## initially unpassivated 4H-SiC(11-20) with 3.7 nm⁻² adsorbed Cl, 1.07 nm² cell
RPBE//r²SCAN+rVV10 results
remark: r2SCAN+rVV10 missed its lab check on level shifts
modification-induced vacuum level shift, measured against the potential deep inside the slab: 0.56 eV

## a rearranged form of fluorinated α-Al2O3(1-102), with terminal F and bridging F, after replacing 1.6 O per nm² by 2 F each, 1.22 nm² cell
RPBE//r²SCAN+rVV10 results
remark: a rebuilt layer, which a real surface needn't reach
modification-induced vacuum level shift, measured against the potential deep inside the slab: 1.05 eV

## GeO2(110) (rutile, initially clean) following 1:2 O-to-F exchange of 0.9 O/nm², 1.07 nm² cell
r²SCAN+rVV10 results
remark: sensitive to the slab's thickness
modification-induced vacuum level shift, measured against the potential deep inside the slab: 0.24 eV

## Ge(100)-(2×1):Cl (one Cl on each dimer atom) with 6.3 Cl per nm² replaced by F, 1.28 nm² cell
HSE06//r²SCAN+rVV10 results
remark: r2SCAN+rVV10 missed its lab check on level shifts
modification-induced vacuum level shift, measured against the potential deep inside the slab: 0.88 eV

## structurally rearranged fluorine-bearing amorphous SiO2 that has adsorbed 4.1 HF molecules per square nanometer, 1.45 nm² cell
HSE06//r²SCAN+rVV10 results
remark: a rebuilt layer, which a real surface needn't reach; one patch of a glass that a learned potential made
modification-induced vacuum level shift, measured against the potential deep inside the slab: -0.03 eV

## tetragonal SrTiO3(001) with a SrO top layer, originally bare, after O-to-F substitution of 7.4 O per nm² at 2 F per replaced O, 1.21 nm² cell
rev-vdW-DF2//r²SCAN+rVV10 results
remark: a rebuilt layer, which a real surface needn't reach
modification-induced vacuum level shift, measured against the potential deep inside the slab: 2.72 eV

## initially bare amorphous HfO2, after adsorbing 7.5 HCl per nm², 1.20 nm² cell
r²SCAN+rVV10 results
remark: a rebuilt layer, which a real surface needn't reach; one patch of a glass that a learned potential made
modification-induced vacuum level shift, measured against the potential deep inside the slab: 1.20 eV

## Si(111) (top Si atoms each bonded to one OH) after replacing 2.6 OH/nm² with Cl, 1.15 nm² cell
rev-vdW-DF2//r²SCAN+rVV10 results
remark: r2SCAN+rVV10 missed its lab check on level shifts
modification-induced vacuum level shift, measured against the potential deep inside the slab: 0.64 eV

## initially bare Si0.5Ge0.5(100), with buckled dimers (p(2×2)), after adsorbing 6.5 O per nm², 1.23 nm² cell
HSE06//r²SCAN+rVV10 results
remark: a rebuilt layer, which a real surface needn't reach; one random arrangement of the alloy; r2SCAN+rVV10 missed its lab check on level shifts
modification-induced vacuum level shift, measured against the potential deep inside the slab: -0.43 eV

## fluorinated anatase TiO2(101), with 5.2 terminal F and 5.2 bridging F per nm², after adsorbing 3.4 HF per nm², 1.16 nm² cell
RPBE//r²SCAN+rVV10 results
remark: a rebuilt layer, which a real surface needn't reach
modification-induced vacuum level shift, measured against the potential deep inside the slab: -0.16 eV

## GaN(10-10) with 2.0 × 10¹⁴ NH2 cm⁻² replaced by Br, starting from one NH2 per top Ga and one H per top N, 0.99 nm² cell
RPBE//r²SCAN+rVV10 results
modification-induced vacuum level shift, measured against the potential deep inside the slab: 0.83 eV

## β-Si3N4(10-10) with 4.5 NH2 and 4.5 NH per nm², after adsorbing 0.8 HF per nm², 1.32 nm² cell
rev-vdW-DF2//r²SCAN+rVV10 results
modification-induced vacuum level shift, measured against the potential deep inside the slab: -0.12 eV